Simulation summary

When yttrium cobalt oxide (Y2Co2O7) (No. 227) is calculated with r2SCAN, the maximum local magnetic moment is 0.94 μ_B, the saturation magnetic polarisation J_s is 0.00 T and the energy gain of the FM state over the most stable alternative spin configuration is -9 meV per magnetic atom.